Computed values

| crystal | system | theory | remark | Cl 2p3/2 binding energy shift relative to Cl bonded to Si in gas-phase SiHCl3 (work function of the adsorbate-free surface added) [eV] |
|---|---|---|---|---|
| bare W(110) | Cl atom (in Cl2HSi; bonded to Si, and to W of the surface) of reacted SiHCl3 (split into Cl2HSi (on W) and Cl (on W)), coverage 0.88 per nm² | RPBE ΔSCF on r2SCAN+rVV10 geometries | not checked against measurements; other products may be lower | -3.08 |